Computed values

Task: estimate the DFT (r2SCAN) result for B2NP (P-4m2).
Answer: heat of formation -0.36 eV atom⁻¹

Task: estimate the PW91 result for VNbCN (R3m) (remark: doubtful: it includes the strain energy of another functional's geometry).
Answer: heat of formation -0.90 eV atom⁻¹

Q: What does DFT (PBEsol) give for CaCuN (P63/mmc)?
A: The heat of formation is -0.27 eV atom⁻¹.

Task: estimate the rSCAN result for Ti4Al2CN (P-3m1) (remark: doubtful: it includes the strain energy of another functional's geometry).
Answer: heat of formation -1.08 eV atom⁻¹

Task: estimate the PET-OMAD-S (machine-learned potential) result for ordered LiI₀.₂₅Cl₀.₇₅ (Pm-3m).
Answer: heat of formation -1.67 eV atom⁻¹

Q: What does PET-MAD-S 1.6 (machine-learned potential) give for W₂PtAl₅ (P4/mmm)?
A: The heat of formation is -0.17 eV atom⁻¹.

Q: What does DFT (LDA) give for thiogallate-type cadmium thioaluminate?
A: The heat of formation is -1.07 eV atom⁻¹.

Q: What does DFT (PBEsol) give for SrCaZnN₂ (Cmcm)?
A: The heat of formation is -0.71 eV atom⁻¹.